ordered MgSn₀.₅Si₀.₅As₂ (I4̄) by r²SCAN+rVV10 and r²SCAN => elastic constant C11 89.5 GPa, elastic constant C12 45.5 GPa, elastic constant C13 50.3 GPa, elastic constant C33 76.0 GPa, elastic constant C44 39.8 GPa, elastic constant C66 33.9 GPa
Ga₂S₃ (gallium(III) sulfide) (I4₁md) by r²SCAN+rVV10 and r²SCAN => position of the strongest Raman peak 306 cm⁻¹, percentage of the total Raman spectral area in the strongest line 51, Raman scattering efficiency of the most intense mode 640 ×10⁻⁹ per cm per sr, combined scattering efficiency of all Raman-active modes 1300 ×10⁻⁹ per cm per sr, average ion-clamped dielectric constant 4.69; vs experimental value: Ga2S3 (γ, F-43m): electronic permittivity = 5.8 (298 K, infrared reflectivity)
BaTiO3 (P21/m) by r2SCAN => band center of the strongest IR absorption 397 cm⁻¹, integrated intensity of the strongest infrared absorption band 1430 km/mol, summed IR intensity ΣI_IR 4088 km/mol, maximum polar-mode LO frequency ωLO 866 cm⁻¹
ordered Mg₀.₅Zn₀.₅SiP₂ (I4̄) by r2SCAN => specific heat capacity at 300 K 0.619 kJ/(kg K)
matlockite-type barium hydride bromide, electrons by HSE06 with spin–orbit coupling => highest power factor normalised by the relaxation time at 300 K 3.1 ×10¹⁰ W/(m K² s), highest power factor normalised by the relaxation time at 600 K 8.8 ×10¹⁰ W/(m K² s), highest power factor normalised by the relaxation time at 900 K 16 ×10¹⁰ W/(m K² s)
CuPt-type In₀.₅Ga₀.₅P by r2SCAN => √⟨u_c²⟩ of In at 298 K 0.093 Å, √⟨u_⊥c²⟩ of In at 298 K 0.097 Å, √⟨u_c²⟩ of Ga at 298 K 0.089 Å, √⟨u_⊥c²⟩ of Ga at 298 K 0.091 Å, √⟨u_c²⟩ of P at 298 K 0.085 Å, √⟨u_⊥c²⟩ of P at 298 K 0.088 Å
In₄AgSbSe₈ (R3m) by r²SCAN+rVV10 => average phonon frequency 122 cm⁻¹, TD derived from the average phonon frequency 234 K, widest phononic band gap 0 cm⁻¹, vibrational energy at 0 K 22.7 meV atom⁻¹, heat capacity per unit mass at constant volume and 298 K 0.255 kJ/(kg K)
GaYTeO₆ (P3̄1c) by r2SCAN => one-dimensional rms displacement of Y atoms at 0 K 0.036 Å, one-dimensional rms displacement of Ga atoms at 0 K 0.036 Å, one-dimensional rms displacement of Te atoms at 0 K 0.028 Å, one-dimensional rms displacement of O atoms at 0 K 0.053 Å